[r²SCAN+rVV10] Ni3P(110) [I-4]/Ge(100) [Fd-3m] interface (remark: this method failed a lab check: work of separation): work of separation W_sep = 2.15 J/m²
[r²SCAN+rVV10] Si2CN4(100) [Aea2]/BaSe(100) [Fm-3m] interface: work of separation W_sep = 0.722 J/m², closest atomic contact across the interface = 2.30 Å, interface dipole potential step ΔV = 0.502 eV
[r²SCAN+rVV10] I4/mmm SnF4(001) on P63/mmc MoSe2(0001), fit 2: work of separation W_sep = 0.231 J/m², closest atomic contact across the interface = 3.06 Å, interface dipole potential step ΔV = 1.83 eV
[r²SCAN+rVV10] P63/mmc Al5C3N(0001) on C2/m NiPS3(001): work of separation W_sep = 0.552 J/m², closest atomic contact across the interface = 2.72 Å, interface dipole potential step ΔV = -0.369 eV
[r²SCAN+rVV10] Cu3TaTe4(110) [P-43m]/CuInSe2(110) [I-42d] interface: work of separation W_sep = 0.616 J/m², closest atomic contact across the interface = 2.34 Å, interface dipole potential step ΔV = -0.179 eV
[r²SCAN+rVV10] Y3Ge5(001) [Fdd2]/Cu(100) [Fm-3m] interface, lattice match 3: work of separation W_sep = 2.34 J/m², closest atomic contact across the interface = 2.28 Å, contact potential difference = -0.244 eV
[r²SCAN+rVV10] Pm-3m TmAu(100) on I41/amd YSi2(001): work of separation W_sep = 2.78 J/m², closest atomic contact across the interface = 2.69 Å, contact potential difference = -0.916 eV
[r²SCAN+rVV10] Ta(100) [Im-3m]/SrY2O4(001) [Pnma] interface (remark: this method failed a lab check: work of separation): work of separation W_sep = 2.04 J/m²
[r²SCAN+rVV10] LaH2(110) [Fm-3m]/Hf(10-11) [P63/mmc] interface: work of separation W_sep = 1.90 J/m², closest atomic contact across the interface = 2.07 Å, contact potential difference = -2.24 eV
[r²SCAN+rVV10] TiN(110) covered by Ce(111): work of separation W_sep = 3.43 J/m², work of adhesion (lesser of the work of separation and twice the metal surface energy) = 2.87 J/m², Young contact angle θY = 0 degrees, interface distance d_int = 2.24 Å
[r²SCAN+rVV10] LaZn(111) [Pm-3m]/W(111) [Im-3m] interface, lattice match 3: work of separation W_sep = 3.48 J/m², closest atomic contact across the interface = 2.57 Å, contact potential difference = -0.961 eV
[r²SCAN+rVV10] P21/c Ba3As14(001) on Pca21 HfO2(100): work of separation W_sep = 0.318 J/m², closest atomic contact across the interface = 2.61 Å, interface dipole potential step ΔV = -0.717 eV
[r²SCAN+rVV10] CuInO2(11-20) [R-3m]/Bi2MoO6(110) [Pca21] interface: work of separation W_sep = 1.06 J/m², closest atomic contact across the interface = 2.10 Å, interface dipole potential step ΔV = -0.146 eV
[r²SCAN+rVV10] Hf5Te4(110) [I4/m]/AlP(110) [F-43m] interface (remark: this method failed a lab check: work of separation): work of separation W_sep = 0.799 J/m²
[r²SCAN+rVV10] MgPd(110) [Pm-3m]/Pd3B(001) [Pnma] interface: work of separation W_sep = 2.98 J/m², closest atomic contact across the interface = 2.10 Å, contact potential difference = -0.791 eV
[r²SCAN+rVV10] Na(110) [Im-3m]/Cu(100) [Fm-3m] interface, lattice match 3: work of separation W_sep = 1.32 J/m², closest atomic contact across the interface = 2.64 Å, contact potential difference = -1.73 eV
[r²SCAN+rVV10] Sn(100) [I41/amd]/TbZn(111) [Pm-3m] interface, lattice match 3: work of separation W_sep = 2.10 J/m², closest atomic contact across the interface = 2.71 Å, contact potential difference = 0.475 eV
[r²SCAN+rVV10] IrF3(10-11) [R-3c]/SrTe(100) [Fm-3m] interface: work of separation W_sep = 1.51 J/m², closest atomic contact across the interface = 2.41 Å, interface dipole potential step ΔV = 2.37 eV
[r²SCAN+rVV10] Fm-3m HfN(100) on I23 Bi12SiO20(100) (remark: this method failed a lab check: work of separation): work of separation W_sep = 2.52 J/m²
[r²SCAN+rVV10] C2/m Zn2V2O7(021) on Pa-3 SrN2O6(110): work of separation W_sep = 0.603 J/m², closest atomic contact across the interface = 2.08 Å, interface dipole potential step ΔV = 0.554 eV
[r²SCAN+rVV10] P4/nmm BaHCl(001) on R3m GeTe(11-20): work of separation W_sep = 0.321 J/m², closest atomic contact across the interface = 3.29 Å, interface dipole potential step ΔV = 0.186 eV
[r²SCAN+rVV10] Fm-3m BaO(100) on P42/mnm SnO2(100), fit 2: work of separation W_sep = 0.599 J/m², closest atomic contact across the interface = 2.84 Å, interface dipole potential step ΔV = -2.37 eV
[r²SCAN+rVV10] ZnSe(110) [F-43m]/CaZrO3(010) [Pnma] interface, lattice match 4: work of separation W_sep = 0.903 J/m², closest atomic contact across the interface = 2.02 Å, interface dipole potential step ΔV = 1.63 eV
[r²SCAN+rVV10] YSi2(10-10) [P6/mmm]/FeSi(100) [P213] interface (remark: this method failed a lab check: work of separation): work of separation W_sep = 3.14 J/m²